Computed values

reaction Ru(chd)(CO)* → Ru(chd)* + CO* on Ru(10-15), chd: 1,3-cyclohexadiene by harmonic transition-state theory on optB88-vdW//rev-vdW-DF2 (remark: the same calculation in rev-vdW-DF2 missed its lab check on barriers) → log10 of the forward rate constant in s⁻¹ (200 °C) 13.0, log10 of the forward rate constant in s⁻¹ (300 °C) 13.1, log10 of the forward rate constant in s⁻¹ (400 °C) 13.1, log10 of the backward rate constant in s⁻¹ (300 °C, per site at unit coverages) 10.5